First-principles data

crystal & symmetry & system & functional & remark & result \\
\hline
sapphire (Al2O3) & - & H_i-La_Al complex, charge 0, spin 1/2, about C1 symmetry, nucleus: O with 3 Al at 1.82 to 1.94 Å, 1 H at 1.97 Å and 1 La at 2.15 Å, 1.97 Å from the atom with the most spin & PBEsol on HSE06 geometries & this charge is never the stable one & a_iso(¹⁷O) -48.5 MHz; anisotropic ¹⁷O hyperfine coupling constant b (A∥ = a + 2b) -8.61 MHz; e²qQ/h for ¹⁷O 3.63 MHz; net unpaired spin inside the atomic Voronoi polyhedron 0.052 electrons \\
monoclinic ZrO2 & - & Rh_Zr, charge 0, spin 1/2, about C1 symmetry, nucleus: O with 1 Rh at 1.96 Å and 2 Zr at 2.07 to 2.10 Å, 1.96 Å from the atom with the most spin & r2SCAN on HSE06 geometries & in a test radical the isotropic part was over 25% off the all-electron value & a_iso(¹⁷O) 0.75 MHz; anisotropic ¹⁷O hyperfine coupling constant b (A∥ = a + 2b) 2.09 MHz \\
beta-Ga2O3 & - & Zn_Ga-In_Ga complex, charge 0, spin 1/2, on the Ga site with 4 O at a mean 1.84 Å and the Ga site with 6 O at a mean 2.00 Å, about Cs symmetry, nucleus: O with 2 Ga at 1.80 to 1.88 Å and 1 Zn at 1.88 Å, 2.98 Å from the atom with the most spin, mean of 2 alike & PBEsol on HSE06 geometries & - & a_iso(¹⁷O) -2.43 MHz; anisotropic ¹⁷O hyperfine coupling constant b (A∥ = a + 2b) -5.45 MHz; e²qQ/h for ¹⁷O 6.17 MHz; net unpaired spin inside the atomic Voronoi polyhedron 0.050 electrons \\
HfZrO4 & #7 & Y_Zr-W_Hf complex, polar orthorhombic phase, Hf and Zr in alternate (001) planes, charge -1, spin 1, about C1 symmetry, nucleus: O with 1 W at 2.08 Å, 2 Zr at 2.14 to 2.25 Å and 1 Hf at 2.26 Å, 2.08 Å from the atom with the most spin & DD-PBE0 on HSE06 geometries & - & a_iso(¹⁷O) 0.63 MHz; anisotropic ¹⁷O hyperfine coupling constant b (A∥ = a + 2b) 2.62 MHz; e²qQ/h for ¹⁷O -2.59 MHz; net unpaired spin inside the atomic Voronoi polyhedron 0.063 electrons \\